Computed values

With r2SCAN, we obtain for Hf on Sc's site in Al3Sc (Pm-3m) (remark: not checked against measurements) a solution energy of Hf relative to bulk Hf and bulk Sc of 0.20 eV.

Calculations on the reaction CHCHCC* → CHCCC* + H* on Al-terminated Al3Ta(110) with optB88-vdW//rev-vdW-DF2 (remark: the same calculation in rev-vdW-DF2 missed its lab check; the surface itself rearranges) yield an energy barrier for the surface reaction from the adsorbed initial state of 1.97 eV.